Calculated properties

YAsO4 in Cmcm
functional: DD-RSH-CAM with spin-orbit coupling
calculated energy by which the lowest direct gap exceeds the band gap with the DD-RSH-CAM functional: 0.00 eV

PtWSe4 in #156
functional: r2SCAN+rVV10
calculated direct band gap: 1.12 eV